Computed values

Task: estimate the r2SCAN+rVV10 result for triclinic (PH4)Cl·3HF (P1, triclinic).
Answer: magnetization M 0.0 μB per atom

Q: What does r2SCAN+rVV10 give for rhombohedral In3KS5 (R32, rhombohedral)?
A: The magnetization M is 0.0 μB per atom.

Q: What does HSE06 give for rhombohedral Al4C4Hf (R-3m, rhombohedral)?
A: The calculated energy band gap is 0.7 eV.

Q: What does Boltzmann equation in PET-MAD, on a structure that the potential relaxed and DFT didn't give for tetragonal AgCs3Sn2Te6 (I4/mcm, tetragonal) (temperature: 300)?
A: The mean relative phonon linewidth at 300 K (BTE, machine-learning potential) is 12.90 %.

Q: What does r2SCAN give for tetragonal Co2Ge4Os (I41/a, tetragonal)?
A: The rigidity modulus is 94 GPa and the E is 240 GPa.

Q: What does r2SCAN give for orthorhombic B4CoLi(021) surface (Pbam, orthorhombic)?
A: The surface energy is 1.9 J/m^2.

Experiment gives AlN (P63mc) a density of 3.255 g/cm³ (ceramic, 98-99.8% purity). Experiment gives AlN (wurtzite, P63mc) a cohesive energy of 5.83 eV per atom.
Task: estimate the r2SCAN result for orthorhombic AlN (Pnnm, orthorhombic).
Answer: volumetric mass density 3.24 g/cm3, energy relative to competing phases 19 meV/atom and cohesive energy of the solid 5.80 eV per atom

Task: estimate the r2SCAN result for TlCoTe2 (P-3m1).
Answer: rigidity modulus 26 GPa and E 65 GPa